Simulation summary

Task: estimate the PBEsol result for CdAl<sub>4</sub>Sb<sub>4</sub>Se [R3m, no. 160] (+1.2% [11-20] uniaxial strain).
Answer: directional harmonic mean hole mass ⟨1/m<sub>h</sub>*⟩⁻¹ 0.183 mₑ, strain energy 0.879 meV/atom and applied uniaxial stress (σ > 0 for tension) 0.828 GPa

Q: What does PBEsol give for Cu<sub>2</sub>GaAlO<sub>4</sub> [P-3m1, no. 164] (remark: doubtful)?
A: The directional harmonic mean hole mass ⟨1/m<sub>h</sub>*⟩⁻¹ is 3.927 mₑ.

Q: What does r²SCAN+D3(BJ) give for C<sub>10</sub>H<sub>9</sub>BrClNO<sub>2</sub> [P2<sub>1</sub>, no. 4] (pressure: 4 GPa)?
A: The directional harmonic mean hole mass ⟨1/m<sub>h</sub>*⟩⁻¹ is 2.828 mₑ.

Q: What does HISS+SOC give for Sr<sub>2</sub>Lu<sub>2</sub>O<sub>5</sub> [P4/mmm, no. 123] (remark: doubtful)?
A: The directional harmonic mean hole mass ⟨1/m<sub>h</sub>*⟩⁻¹ is 1.308 mₑ.

Q: What does WC give for NaLiZnS<sub>2</sub> [P3m1, no. 156] (ε<sub>biax</sub> = -0.75% in the (0001) plane)?
A: The directional harmonic mean hole mass ⟨1/m<sub>h</sub>*⟩⁻¹ is 0.692 mₑ.

Q: What does SCAN give for AlLuO<sub>3</sub> [R-3c, no. 167]?
A: The directional harmonic mean hole mass ⟨1/m<sub>h</sub>*⟩⁻¹ is 1.036 mₑ.

Task: estimate the PBEsol result for Ba4PbBr10 [I4/m] (remark: doubtful).
Answer: directional harmonic mean hole mass ⟨1/m<sub>h</sub>*⟩⁻¹ 0.952 mₑ

Task: estimate the PBEsol result for Sr5N2Se2 [C2/m] (+3% biaxial strain in the (001) plane).
Answer: directional harmonic mean hole mass ⟨1/m<sub>h</sub>*⟩⁻¹ 1.443 mₑ, strain energy 13.80 meV/atom and ⟨σ<sub>∥</sub>⟩ (tension positive) 2.826 GPa

Q: What does OFR2 give for zinc-blende SiGe [F-43m] (+1% uniaxial strain along [001])?
A: The directional harmonic mean hole mass ⟨1/m<sub>h</sub>*⟩⁻¹ is 0.166 mₑ, the strain energy is 0.661 meV/atom and the applied uniaxial stress (σ > 0 for tension) is 1.157 GPa.

Task: estimate the N12 result for C16H10ZnN4O2 [P-1] (at 4 GPa).
Answer: directional harmonic mean hole mass ⟨1/m<sub>h</sub>*⟩⁻¹ 1.877 mₑ

Q: What does WC give for SrTaNO<sub>2</sub> [Pmc2<sub>1</sub>, no. 26] (ε = +2% along [010], all other strain components zero)?
A: The directional harmonic mean hole mass ⟨1/m<sub>h</sub>*⟩⁻¹ is 0.714 mₑ.

Task: estimate the r²SCAN result for CdSrBa2Te4 [No. 74] (Imma configuration, 62% heteroatomic pairs).
Answer: directional harmonic mean hole mass ⟨1/m<sub>h</sub>*⟩⁻¹ 0.394 mₑ and ΔE vs. P2/m order 10.55 meV/atom

Q: What does PBEsol give for β-aluminum titanate ((001) plane strained biaxially by +2.4%, remaining dimensions unchanged)?
A: The directional harmonic mean hole mass ⟨1/m<sub>h</sub>*⟩⁻¹ is 0.983 mₑ, the strain energy is 15.96 meV/atom and the ⟨σ<sub>∥</sub>⟩ (tension positive) is 10.32 GPa.

Q: What does rev-vdW-DF2 give for ZrP<sub>2</sub>O<sub>6</sub>F<sub>2</sub> [P-3m1, no. 164] (remark: doubtful)?
A: The directional harmonic mean hole mass ⟨1/m<sub>h</sub>*⟩⁻¹ is 2.251 mₑ.

Task: estimate the TASK result for YTaN<sub>2</sub>O [P4mm, no. 99] (pressure: 2.5 GPa).
Answer: directional harmonic mean hole mass ⟨1/m<sub>h</sub>*⟩⁻¹ 0.481 mₑ

Q: What does r²SCAN+D3(BJ) give for C9H3Cl2NO2S [C2/c] (at 4.5 GPa) (remark: doubtful)?
A: The directional harmonic mean hole mass ⟨1/m<sub>h</sub>*⟩⁻¹ is 3.581 mₑ.

Q: What does PBEsol give for R-Nb2O5 [C2/m] (+2.4% uniaxial strain along [001]) (remark: doubtful)?
A: The directional harmonic mean hole mass ⟨1/m<sub>h</sub>*⟩⁻¹ is 1.998 mₑ.

Q: What does TASK give for Ba2Si3O8 [P21] (+1.5% biaxial strain in the (001) plane, other dimensions held) (remark: doubtful)?
A: The directional harmonic mean hole mass ⟨1/m<sub>h</sub>*⟩⁻¹ is 7.136 mₑ.

Q: What does r²SCAN give for germanium diselenide (GeSe<sub>2</sub>) [I-42d, no. 122] (ε<sub>biax</sub> = +1.6% in the (001) plane)?
A: The directional harmonic mean hole mass ⟨1/m<sub>h</sub>*⟩⁻¹ is 0.525 mₑ, the strain energy is 0.659 meV/atom and the ⟨σ<sub>∥</sub>⟩ (tension positive) is 0.237 GPa.

Q: What does rVV10 give for PbBi<sub>2</sub>S<sub>4</sub> [R-3m, no. 166]?
A: The directional harmonic mean hole mass ⟨1/m<sub>h</sub>*⟩⁻¹ is 0.721 mₑ.

Task: estimate the rev-vdW-DF2 result for carbon dioxide (CO<sub>2</sub>) [Pbcn, no. 60] (remark: doubtful).
Answer: directional harmonic mean hole mass ⟨1/m<sub>h</sub>*⟩⁻¹ 3.178 mₑ

Task: estimate the v2-sregTM result for ZrPt<sub>3</sub>S<sub>8</sub> [P-3m1, no. 164] (remark: doubtful: the gap is so narrow that the bands may be inverted).
Answer: directional harmonic mean hole mass ⟨1/m<sub>h</sub>*⟩⁻¹ 1.451 mₑ

Q: What does EV93 give for C6H18SSi2 [C2/c] (at 8 GPa) (remark: doubtful)?
A: The directional harmonic mean hole mass ⟨1/m<sub>h</sub>*⟩⁻¹ is 3.075 mₑ.

Task: estimate the r²SCAN result for Cu<sub>4</sub>Zn<sub>2</sub>SiGeS<sub>8</sub> [C2, no. 5].
Answer: directional harmonic mean hole mass ⟨1/m<sub>h</sub>*⟩⁻¹ 0.704 mₑ

Q: What does HSE06+D3(BJ) give for POF [P2<sub>1</sub>, no. 4] (remark: doubtful)?
A: The directional harmonic mean hole mass ⟨1/m<sub>h</sub>*⟩⁻¹ is 1.087 mₑ.

Q: What does HLE16 give for CuAgCdSiSe<sub>2</sub>Te<sub>2</sub> [C2, no. 5] (remark: doubtful)?
A: The directional harmonic mean hole mass ⟨1/m<sub>h</sub>*⟩⁻¹ is 0.711 mₑ.

Task: estimate the PBEsol result for Ag<sub>2</sub>CdCl<sub>4</sub> [C2/m, no. 12] (remark: doubtful).
Answer: directional harmonic mean hole mass ⟨1/m<sub>h</sub>*⟩⁻¹ 3.648 mₑ

Q: What does r²SCAN give for K2SrCd2Te4 [C2/m] (-0.8% biaxial strain in the (010) plane) (remark: doubtful)?
A: The directional harmonic mean hole mass ⟨1/m<sub>h</sub>*⟩⁻¹ is 0.673 mₑ.

Task: estimate the r²SCAN result for gallium niobate (GaNbO<sub>4</sub>) [C2/m, no. 12] (+0.75% [100] uniaxial strain) (remark: doubtful).
Answer: directional harmonic mean hole mass ⟨1/m<sub>h</sub>*⟩⁻¹ 2.362 mₑ

Task: estimate the PBEsol result for ordered Ga<sub>0.5</sub>Al<sub>0.5</sub>As [Pmc2<sub>1</sub>, no. 26].
Answer: directional harmonic mean hole mass ⟨1/m<sub>h</sub>*⟩⁻¹ 0.187 mₑ

Task: estimate the rVV10 result for Rn [Fm-3m, no. 225].
Answer: directional harmonic mean hole mass ⟨1/m<sub>h</sub>*⟩⁻¹ 0.836 mₑ

Q: What does r²SCAN give for Cu<sub>3</sub>VSSe<sub>3</sub> [R3m, no. 160]?
A: The directional harmonic mean hole mass ⟨1/m<sub>h</sub>*⟩⁻¹ is 0.597 mₑ, the arithmetic mean of the Voigt and Reuss shear moduli is 24.84 GPa, the Hill-averaged Young's modulus is 62.17 GPa, the second-order elastic constant C<sub>11</sub> is 75.47 GPa and the second-order elastic constant C<sub>12</sub> is 24.68 GPa.